Sn<sub>2</sub>CuCo (P-3m1), (10-10) slab, slab thickness = 13.8 Å / DFT-PBE / computed band gap E<sub>g</sub> 0.0 eV
Au<sub>3</sub>Pd, thin (111)-oriented layer, approximately 9 Å thick, with Fe on the outermost Au sites / vdW-DF-cx / computed band gap E<sub>g</sub> 0.0 eV